Cd3BeS4 in No. 31
functional: DFT-r2SCAN
cell volume per atom: 22.1 Å3/atom

Hf3Sn in No. 139, He_i center
functional: DFT-r2SCAN
binding energy of a single interstitial He atom: -3.50 eV
effective volume of one added helium atom: 7.5 Å^3
Δμ_tot of the cell upon incorporation of a single He atom: 0.00 Bohr magnetons

Ca5In2Sb6 in Pbam
functional: HSE06+D3
magnetic moment per atom: 0.00 Bohr magnetons per atom

Ca4MnF10 in No. 166
functional: r²SCAN+U
bulk modulus K: 93 GPa

BiCoO(AsO4) in No. 2
functional: r²SCAN+U
cell volume per atom: 13.4 Å3/atom

La4In2O in No. 139
functional: r²SCAN+rVV10
shear modulus μ: 26 GPa
Young's modulus: 68 GPa

K8Li8Pb7MnF48 in No. 149
functional: PBE0
formation energy: -2.54 eV per atom

Bi2SeS5 in Cmcm, (010) surface
functional: r²SCAN+rVV10
remark: perhaps lowered by a distortion
specific surface energy: 0.17 J/m²